| compound | space group | method | remark | mixing energy relative to Pd<sub>4</sub>SiGe<sub>3</sub> and Pt<sub>4</sub>SiGe<sub>3</sub> in the I4mm structure [meV/atom] |
|---|---|---|---|---|
| tetragonal ordered PdPtSi<sub>0.5</sub>Ge<sub>1.5</sub> | #107 | rSCAN | doubtful: it includes the strain energy of another functional's geometry | 4.038 |